Compound	Space group	Functional	net magnetization [μB per atom]
C2NOScZr3	Pm	r2SCAN	0.0
BIr6Nb2	Fm-3m	r2SCAN	0.0
Ra2S4Zr	Pnma	r2SCAN	0.0
ThTaC2	Pnma	r2SCAN	0.0